Simulation summary

Task: estimate the PBEsol result for SnPbCdSe₃ (P3m1, #156) (remark: doubtful: the gap is so narrow that the bands may be crossed or inverted).
Answer: calculated band gap 0.08 eV

Q: What does r2SCAN give for AuCu3-type In₃Y (Pm-3m, #221) (remark: doubtful)?
A: The density of states within about 0.2 eV of the Fermi level is 0.447 states/eV per atom.

Task: estimate the GLLB-SC result for Bi₂Mg₂Ca (P-3m1, #164) (at 4 GPa).
Answer: mean electron mass 0.31 m_e

Task: estimate the r2SCAN result for β-CuPd (+2% uniaxial strain along [110]) (remark: doubtful).
Answer: density of states within about 0.2 eV of the Fermi level 0.583 states/eV per atom